{"compound": "Ag2HgSI2", "space_group": "Cmc21", "method": "r2SCAN", "ΔEf [eV per atom]": -0.37}
{"compound": "MnAsSe4", "system": "neutral V(Mn) center in a sheet, 36-atom host supercell", "method": "LDA", "work function φ [eV]": 5.77}
{"compound": "Ca2Ni4ZnP3", "space_group": "C222", "system": "Se substituting for P (5-fold site), 1 in 9", "method": "PBEsol", "DOS within ~0.4 eV of EF [states/eV per atom]": 0.523}
{"compound": "tetragonal ScGeTaO6", "space_group": "P42nm, #102", "system": "Hf(Sc) center, 1 out of 4", "method": "HSE06", "remark": "doubtful: it includes the strain energy of another functional's geometry", "energy of substitution [eV]": 1.02}
{"compound": "orthorhombic Mg4Ba4As3PO2", "space_group": "Amm2, #38", "method": "PBEsol", "remark": "doubtful: the gap is so narrow that the bands may be inverted", "electron effective mass m* [m_e]": 0.13}
{"compound": "orthorhombic Ir2La7Te2", "space_group": "Imm2, #44", "system": "neutral V(La) center (site 1 of 4), 33-atom host supercell", "method": "r2SCAN", "avg. 1NN radial relaxation around the defect (+ outward, − inward) [Å]": -0.095, "maximum change in position of a host atom [Å]": 0.661}
{"compound": "Pd2Ni2Zn3", "space_group": "R-3m", "system": "(10-11) surface, 3.5 Å film", "method": "HSEsol", "DOS within ~0.2 eV of EF [states/eV per atom]": 0.233}
{"compound": "tetragonal W2V", "space_group": "I4/mmm, #139", "system": "(001) facet, t_film = 9.2 Å", "method": "PBEsol", "surface energy per unit area [J/m²]": 4.56}
{"compound": "orthorhombic CrLaS3", "space_group": "Pnma, #62", "method": "HSE06", "magnetic moment [μB per atom]": 0.60}
{"compound": "orthorhombic AlAuPr", "space_group": "Pnma, #62", "method": "PBEsol", "ΔEf [eV per atom]": -0.69}
{"compound": "monoclinic PtHf2S2Te3Se", "space_group": "Cm, #8", "method": "rev-vdW-DF2", "atomic volume [A^3/atom]": 26.1}
{"compound": "tetragonal AgCu3Ca4Te4F4", "space_group": "I-42m, #121", "method": "PBEsol", "electron effective mass m* [m_e]": 0.23}
{"compound": "Cd3Zn2S3Se2", "space_group": "Imm2", "method": "DD-r2SCANH", "computed maximum gap around the Fermi energy [eV]": 2.396, "computed electronic gap between occupied and empty levels [eV]": 2.396}
{"compound": "tetragonal AgRaSF", "space_group": "P4/nmm, #129", "system": "(100) facet, t_film = 8.6 Å", "method": "revTPSS", "E_vac − E_CBM [eV]": 2.39}
{"compound": "cubic CaHe2ZrF6", "space_group": "Fm-3m, #225", "system": "(110) facet, t_film = 6.0 Å", "method": "r2SCAN+D3(BJ)-ATM", "surface energy per unit area [J/m²]": 0.56}
{"compound": "trigonal Mn9Si2Ge", "space_group": "P-3m1, #164", "method": "r2SCAN+rVV10", "atomic volume [A^3/atom]": 12.5}
{"compound": "orthorhombic NiTa2TiSi4", "space_group": "Pmm2, #25", "system": "Mo(Ti) center, 1 out of 4", "method": "r2SCAN", "DOS within ~0.4 eV of EF [states/eV per atom]": 0.516}
{"compound": "Fe2Ir5Ni2", "space_group": "C2/m", "method": "HSE06", "remark": "not the ground state; doubtful: it includes the strain energy of another functional's geometry", "ΔEf [eV per atom]": -0.08}
{"compound": "rhombohedral ZnNiY2O6", "space_group": "R-3, #148", "method": "CHGNet 0.3.0 (machine-learned potential)", "bulk modulus K [GPa]": 159}
{"compound": "Ga2Si2O7", "space_group": "P21/c", "system": "(010) surface, 14.1 Å film", "method": "HSEsol", "computed Eg (direct) [eV]": 4.691}
{"compound": "Sc5As4Se", "space_group": "I4/m", "method": "r2SCAN", "DOS within ~0.2 eV of EF [states/eV per atom]": 0.215}
{"compound": "tetragonal Ru4VSc3", "space_group": "P4/mmm, #123", "system": "(110) facet, t_film = 10.9 Å", "method": "r2SCAN", "average nearest-neighbor distance [Å]": 2.611, "slab thickness between the outermost nuclei [Å]": 9.057, "minimum atomic pair distance r_min [Å]": 2.401}
{"compound": "Co", "space_group": "Fm-3m", "system": "Be substituting for Co, 1 in 27", "method": "PBEsol", "lattice parameter a [Å]": 3.455, "average distance from the dopant site to its 12 nearest neighbors [Å]": 2.443, "atomic volume change ΔΩ/Ω0 [%]": -0.982}
{"compound": "rhombohedral TiMgN2", "space_group": "R-3m, #166", "system": "(10-10) facet, t_film = 5.2 Å", "method": "PBEsol", "surface energy per unit area [J/m²]": 2.91}
{"compound": "orthorhombic Rh6Co2Ru", "space_group": "Immm, #71", "method": "PBEsol", "mean nearest-neighbour (NN) distance of cobalt for a coordination number of 12 [Å]": 2.621}
{"compound": "InCuHfSe3", "space_group": "Cmcm", "method": "DSH", "computed maximum gap around the Fermi energy [eV]": 1.026, "computed electronic gap between occupied and empty levels [eV]": 1.026}
{"compound": "cubic InNaFr2F6", "space_group": "Fm-3m, #225", "system": "(110) facet, t_film = 12.7 Å", "method": "HSE06", "computed band gap [eV]": 6.79}
{"compound": "tetragonal Ga2Te5", "space_group": "I4/m, #87", "system": "(101) facet, t_film = 10.3 Å", "method": "PET-MAD-S 1.6+D3(BJ) (machine-learned potential)", "surface energy per unit area [J/m²]": 0.44}
{"compound": "monoclinic Ga6NP3As2", "space_group": "Pm, #6", "system": "neutral Ga(As) center (site 1 of 2), 24-atom supercell, referenced to the pure elements", "method": "MS1", "remark": "doubtful: it includes the strain energy of another functional's geometry", "formation energy [eV]": 1.81}
{"compound": "rhombohedral ordered Cd0.4Hg0.2Zn0.4Se", "space_group": "R3m, #160", "method": "MACE-MPA-0 (machine-learned potential)", "single-crystal elastic constant C44 [GPa]": 13.04, "Poisson's ratio νH in the Hill approximation": 0.344, "isotropic aggregate VP [km s⁻¹]": 3.384, "polycrystalline transverse sound velocity [km s⁻¹]": 1.650, "ΘD (elastic) [K]": 182.5}
{"compound": "La3Ag4Sn2Ge2", "space_group": "C2/m", "system": "(110) surface, 19.4 Å film", "method": "r2SCAN+SOC", "work function φ [eV]": 3.48}
{"compound": "hexagonal PdTiGe", "space_group": "P-6m2, #187", "system": "(11-20) facet, t_film = 8.5 Å", "method": "SevenNet-l3i5 (machine-learned potential)", "surface energy per unit area [J/m²]": 1.28}